Crystal, Space group, System, Functional, Result
tetragonal AgPd3Ba2Sb4, P-4m2, "neutral native Ag interstitial, 30-site supercell", HSE06, DOS near EF (about ±0.4 eV) 0.349 states/eV per atom
Na5CuO2S, P4/mmm, "Co substituting for Cu, 1 in 4", optB88-vdW, net spin magnetisation per cell 2 μ_B; largest on-site spin moment 1.703 μ_B
monoclinic Ta2Ti3C4, C2/m, "Nb-on-Ta substitution, substitution level 1/6", PBEsol, substitutional energy 0.11 eV
tetragonal Al4Ir5Mo, P4/mmm, -, BEEF-vdW, DOS near EF (about ±0.2 eV) 0.343 states/eV per atom
tetragonal Al3AgNi2, P4/mmm, "(110) surface plane, film 6.1 angstroms in thickness", PBEsol, electron work function 4.69 eV
tetragonal PtLaBN, P4/nmm, "(100) surface plane, film 7.6 angstroms in thickness", r2SCAN+SOC, DOS near EF (about ±0.2 eV) 0.436 states/eV per atom
B1 indium monoselenide, -, "(001) surface plane, film 8.7 angstroms in thickness", LDA, DOS near EF (about ±0.2 eV) 0.415 states/eV per atom
triclinic In3AlFe6Si6, P1, -, MS2, calculated bandgap energy 0.46 eV
monoclinic Mo2AsS2, P21/m, "(010) surface plane, film 6.3 angstroms in thickness", PBEsol, electron work function 4.82 eV
orthorhombic FeTlBr3, Pnma, -, PBEsol+DMFT, long-time d-shell moment in the paramagnet (maximum over sites) 3.882 μ_B; maximum instantaneous local moment of a d shell 3.898 μ_B
tetragonal Al2AgTi, I-4m2, "neutral N interstitial, 36-atom cell, μi = μi(pure element)", PET-MAD-S 1.6 (machine-learned potential), formation energy -1.49 eV
orthorhombic Cu2Np2RbCsS6, Amm2, -, MACE-MPA-0 (machine-learned potential), formation enthalpy -1.19 eV per atom